compound & system & theory & remark & calculated E$_g$(doped) − E$_g$(undoped), taken between host-like band edges [eV] \\
\hline
Si3Ge (P-4m2) with Sb on 3.12% of the Ge sites (3.8×10²⁰ cm⁻³) & ordered alloy, periodic array of neutral dopants, at the undoped r2SCAN lattice, no spin-orbit coupling & r²SCAN & the same calculation in HSE06 missed its lab check & -0.046 \\
Si3Ge (P-4m2) with Al on 2.08% of the Si sites (7.5×10²⁰ cm⁻³) & ordered alloy, periodic array of neutral dopants, site beside 2 Si and 2 Ge, at the undoped r2SCAN lattice, site symmetry mm2, no spin-orbit coupling & HSE06 on r2SCAN geometries & this method missed its lab check; another form is close in energy, and other methods may prefer it & -0.091 \\
2H-MoSe2 (P63/mmc) with As on 2.08% of the Se sites (6.7×10²⁰ cm⁻³) & bulk layered crystal, periodic array of neutral dopants, at the undoped r2SCAN+rVV10 lattice, no spin-orbit coupling & HSE06 on r2SCAN+rVV10 geometries & this method missed its lab check & -0.100 \\
InAs:Si (F-43m, N_Si = 6.6×10²⁰ cm⁻³, 3.7% of As sites) & neutral dopants in a periodic supercell, lattice constants fixed at the undoped r2SCAN+rVV10 values, without SOC & r²SCAN & the same calculation in HSE06 missed its lab check & -0.011 \\
β-Ga$_2$O$_3$:Ti (C2/m, [Ti] = 9.5×10²⁰ cm⁻³, on 2.5% of Ga sites) & r2SCAN cell dimensions of the dopant-free crystal, periodic neutral dopants on 6-coordinate sites with O ligands, spin-orbit effects excluded & TASK on r2SCAN geometries & the same calculation in HSE06 missed its lab check; other states lie between the host-like edges & 0.089 \\
Si$_3$Ge (P-4m2) doped to a level of 3.8×10²⁰/cm³ by replacing 3.12% of its Ge with P & chemically ordered alloy, periodic neutral impurities, r2SCAN lattice of the undoped host, spin-orbit coupling neglected & r²SCAN & the same calculation in HSE06 missed its lab check & -0.036 \\
Si3Ge (P-4m2) with As on 1.56% of the Ge sites (1.9×10²⁰ cm⁻³) & ordered alloy, periodic array of neutral dopants, at the undoped r2SCAN lattice, no spin-orbit coupling & TASK on r2SCAN geometries & the same calculation in HSE06 missed its lab check & -0.042 \\
ZnO (P63mc) with Y on 6.25% of the Zn sites (2.6×10²¹ cm⁻³) & periodic array of neutral dopants, at the undoped r2SCAN lattice, no spin-orbit coupling & HSE06 on r2SCAN geometries & this method missed its lab check & -0.216 \\
Si$_3$Ge in the P-4m2 structure with 2.08% substitution of Si by B (7.5×10²⁰ cm⁻³) & ordered alloy, periodic array of neutral dopants, site beside 4 Si, at the undoped r2SCAN lattice, site symmetry -42m, no spin-orbit coupling & HSE06 on r2SCAN geometries & this method missed its lab check; another form is close in energy, and other methods may prefer it & -0.092 \\
P6₃mc phase of GaN with 2.08% of its nitrogen atoms replaced by oxygen (9.2×10²⁰ cm⁻³) & neutral dopants on a regular lattice, r2SCAN cell of the dopant-free crystal, SOC off & TASK on r2SCAN geometries & the same calculation in HSE06 missed its lab check & -0.102 \\
F-43m 3C-SiC with P impurities filling 3.7% of the C sites (N_P = 1.8×10²¹ cm⁻³) & neutral dopants on a regular lattice, r2SCAN cell of the dopant-free crystal, SOC off & LAK on r2SCAN geometries & the same calculation in HSE06 missed its lab check & -0.200 \\
Pb-doped SnO$_2$ (P42/mnm, 4.17% of Sn sites substituted, 1.1×10²¹ cm⁻³) & neutral dopants on a regular lattice, r2SCAN cell of the dopant-free crystal, SOC off & HSE06 on r2SCAN geometries & this method missed its lab check & -0.111 \\
Hf-doped SnO$_2$ (P42/mnm, 4.17% of Sn sites substituted, 1.1×10²¹ cm⁻³) & neutral dopants on a regular lattice, r2SCAN cell of the dopant-free crystal, SOC off & HSE06 on r2SCAN geometries & this method missed its lab check & 0.155 \\
Ge-doped In$_2$O$_3$ (Ia-3, 6.25% of In sites substituted, 1.9×10²¹ cm⁻³) & dopants: neutral and periodic, site neighbors: 6 O, lattice: undoped r2SCAN, site symmetry: -3, SOC: off & r²SCAN & the same calculation in HSE06 missed its lab check; another form is close in energy, and other methods may prefer it & -0.156 \\
N-doped 3C-SiC (F-43m, 7.6×10²⁰ cm⁻³, 1.56% of Si sites substituted) & periodic dopant array, charge state q = 0, cell fixed to the undoped r2SCAN lattice, local symmetry 3m, no SOC & LAK on r2SCAN geometries & not checked against measurements; other states lie between the host-like edges & 0.048 \\
heavily calcium-doped ZnO (P63mc, 6.25% of the zinc replaced, 2.6×10²¹ dopant atoms/cm³) & neutral dopants on a regular lattice, r2SCAN cell of the dopant-free crystal, SOC off & TASK on r2SCAN geometries & the same calculation in HSE06 missed its lab check & 0.177 \\
β-Ga$_2$O$_3$ (C2/m) with substitutional Ce_Ga at a concentration of 1.6×10²¹ cm⁻³ (4.17% of Ga sites) & periodically repeated neutral dopants, site with 6 O neighbors and point symmetry m, r2SCAN lattice constants of the pristine host, no SOC & LAK on r2SCAN geometries & the same calculation in HSE06 missed its lab check; dopant states pin the Fermi level, so the carrier count is an estimate & 0.189 \\
InAs:Te (F-43m, N_Te = 2.8×10²⁰ cm⁻³, 1.56% of As sites) & neutral dopants in a periodic supercell, lattice constants fixed at the undoped r2SCAN+rVV10 values, without SOC & r²SCAN & the same calculation in HSE06 missed its lab check & 0.014 \\
SiGe:Sb (F-43m, N_Sb = 8.7×10²⁰ cm⁻³, 3.7% of Ge sites) & chemically ordered alloy, periodic neutral impurities, r2SCAN lattice of the undoped host, spin-orbit coupling neglected & TASK on r2SCAN geometries & the same calculation in HSE06 missed its lab check & -0.036 \\
In$_2$O$_3$ (Ia-3) doped with hafnium to 9.5×10²⁰ cm⁻³ (3.12% of the indium sites) & dopants: neutral and periodic, site neighbors: 6 O, lattice: undoped r2SCAN, site symmetry: 2, SOC: off & r²SCAN & the same calculation in HSE06 missed its lab check; another form is close in energy, and other methods may prefer it & 0.074 \\
B-substituted 4H-SiC (P63mc, dopant concentration 7.6×10²⁰ cm⁻³, 1.56% of Si positions) & periodic neutral impurity centers of 3m symmetry, hexagonal site with a first shell of 4 C, pristine r2SCAN lattice vectors, non-SOC calculation & LAK on r2SCAN geometries & the same calculation in HSE06 missed its lab check; another form is close in energy, and other methods may prefer it & -0.040 \\
Ga-site-doped InGaZnO$_4$ (R3m, Zr/(Zr + Ga) = 6.25 at.%, N_Zr = 7.7×10²⁰ cm⁻³) & layered Ga/Zn ordering, periodically repeated neutral impurities, r2SCAN lattice of the pure host crystal, spin-orbit coupling not included & r²SCAN & the same calculation in HSE06 missed its lab check & 0.061 \\
SiGe:C (F-43m, N_C = 2.2×10²⁰ cm⁻³, 0.926% of Ge sites) & chemically ordered alloy, periodic neutral impurities, r2SCAN lattice of the undoped host, spin-orbit coupling neglected & LAK on r2SCAN geometries & the same calculation in HSE06 missed its lab check & -0.004 \\
3C-SiC (F-43m) with Sn on 1.56% of the Si sites (7.6×10²⁰ cm⁻³) & periodic array of neutral dopants, at the undoped r2SCAN lattice, no spin-orbit coupling & HSE06 on r2SCAN geometries & this method missed its lab check & -0.006 \\
Ge-doped GaAs (F-43m, 6.25% of Ga sites substituted, 1.4×10²¹ cm⁻³) & neutral dopants on a regular lattice, r2SCAN cell of the dopant-free crystal, SOC off & r²SCAN & the same calculation in HSE06 missed its lab check & -0.186 \\
InP:Be (F-43m, N_Be = 7.3×10²⁰ cm⁻³, 3.7% of In sites) & neutral dopants in a periodic supercell, lattice constants fixed at the undoped r2SCAN+rVV10 values, without SOC & HSE06 on r2SCAN geometries & this method missed its lab check & -0.010 \\
F-43m 3C-SiC with P impurities filling 6.25% of the Si sites (N_P = 3.0×10²¹ cm⁻³) & neutral dopants on a regular lattice, r2SCAN cell of the dopant-free crystal, SOC off & r²SCAN & the same calculation in HSE06 missed its lab check & -0.005 \\
2H-WS2 (P63/mmc) with As on 1% of the S sites (3.7×10²⁰ cm⁻³) & bulk layered crystal, periodic array of neutral dopants, at the undoped r2SCAN+rVV10 lattice, no spin-orbit coupling & LAK on r2SCAN+rVV10 geometries & the same calculation in HSE06 missed its lab check & -0.032 \\
P-doped 2H-WS$_2$ (P63/mmc) with 1.56% of S sites substituted (5.7×10²⁰ cm⁻³) & neutral dopants periodically arranged in the layered bulk, cell fixed to the undoped r2SCAN+rVV10 one, spin-orbit interaction omitted & LAK on r2SCAN+rVV10 geometries & the same calculation in HSE06 missed its lab check & -0.055 \\
Nb-doped 2H-MoTe$_2$ (P63/mmc) with 3.12% of Mo sites substituted (4.1×10²⁰ cm⁻³) & neutral dopants periodically arranged in the layered bulk, cell fixed to the undoped r2SCAN+rVV10 one, spin-orbit interaction omitted & r2SCAN on r2SCAN+rVV10 geometries & the same calculation in HSE06 missed its lab check & -0.018 \\
diamond-structure Ge (Fd-3m) in which Bi replaces 0.781% of the atoms (N_Bi = 3.4×10²⁰ cm⁻³) & periodically repeated neutral dopants, lattice constants fixed at the undoped r2SCAN values, no SOC, L-point conduction band edge & LAK on r2SCAN geometries & the same calculation in HSE06 missed its lab check & -0.033 \\
β-Ga$_2$O$_3$:Zr (C2/m, [Zr] = 9.5×10²⁰ cm⁻³, on 2.5% of Ga sites) & r2SCAN cell dimensions of the dopant-free crystal, periodic neutral dopants on 6-coordinate sites with O ligands, spin-orbit effects excluded & TASK on r2SCAN geometries & the same calculation in HSE06 missed its lab check & 0.056 \\